1. solid Zr(C17H29)(C7H7) (C17H29 has SMILES CC(C)c1c[c-](C(C)C)c(C(C)C)c1C(C)C, C7H7 has SMILES C1=CC=C[CH-]C=C1), molecular crystal, space group P21/c, 4 formula units per primitive cell: rev-vdW-DF2 mean distance between bonded zirconium and carbon atoms 2.425 angstrom, shortest intermolecular C···H distance 2.65 angstrom, minimum intermolecular H–H distance 2.12 angstrom, minimum intermolecular C–C distance 3.56 angstrom
2. solid Zr(C5Me5)(CH6B)3 (CH6B has SMILES [BH3-]C), molecular crystal, space group P43, 4 formula units per primitive cell: rev-vdW-DF2 mean distance between bonded zirconium and carbon atoms 2.522 angstrom, mean distance between bonded zirconium and boron atoms 2.375 angstrom, shortest intermolecular B···H distance 2.78 angstrom, minimum intermolecular H–H distance 2.14 angstrom, shortest intermolecular C···H distance 2.86 angstrom